Calculated properties

| Compound | Symmetry | System | Functional | Remark | Result |
|---|---|---|---|---|---|
| Ta2AsP3 | P1 | - | DFT-r2SCAN | - | transverse acoustic velocity vT in polycrystalline form 3.629 km s⁻¹; Debye temperature from elastic constants 469.1 K |
| InAl2BN4 | P-42m | - | DFT-r2SCAN | without LO-TO splitting | ω_max(Γ) 760 1/cm |
| BaCaSe2 | R-3m | on the lattice of BaCaTe2 | PBEsol+D3 | - | computed energy gap 2.35 eV |
| ZrTiGeSi3 | C2 | - | DFT-PBEsol | - | room-temperature resistivity 13.6 uOhm cm |
| Ti8Fe2ZnCd | I4/mmm | +1.5% uniaxial strain along [001] | r²SCAN+rVV10 | - | volume 15.5 A^3/atom |
| Sr3AlO | Pm-3m | on the lattice of Sr3InO | DFT-r2SCAN | - | average nearest-neighbour interatomic distance 2.816 angstrom; mean Al-site bond distance (CN = 12) 3.678 angstrom |
| ZnAlGaSe3Te | P1 | - | DFT-r2SCAN | - | average electronic part of the relative permittivity 6.641; long-wavelength index of refraction (isotropic average) 2.577 |
| Zr2Ti2SnSb | I4mm | - | DFT-r2SCAN | - | volume 20.7 A^3/atom |
| MoPbO2 | C2/m | - | LDA+U | - | net magnetic moment μ 0.00 μB/atom |
| AgAu5S2F4 | C2/m | - | DFT-PBEsol | - | E_f -0.37 eV atom⁻¹ |
| TiSeTe | P-3m1 | on the lattice of HfSeTe | BEEF-vdW | - | lowest zone-center optical phonon frequency (negative if imaginary) -49.02 1/cm |
| Ba2SrSc | F-43m | - | rev-vdW-DF2 | - | E_f 0.27 eV atom⁻¹ |
| wurtzite AlN | P63mc | +3% shear strain between [1-100] and [11-20] | PBEsol+D3 | - | elastic strain energy 3.546 meV/atom; shear stress 3.640 GPa |
| Cs2KZrOH5 | I4mm | -0.5% uniaxial strain along [100] | DFT-r2SCAN | - | lattice parameter c 9.570 angstrom; volumetric mass density 3.355 g cm⁻³; average nearest-neighbour interatomic distance 2.314 angstrom; shortest Cs–neighbor distance in the first coordination shell 3.234 angstrom; longest Cs–X distance (X = first-shell neighbor) 3.470 angstrom; average strain perpendicular to the loading direction 0.127 % |
| Rb2BaSnI6 | R3 | - | DFT-PBEsol | - | me* 0.69 m_0 |
| TaNiCo3Cu | R3m | - | DFT-r2SCAN | - | net magnetic moment μ 0.73 μB/atom |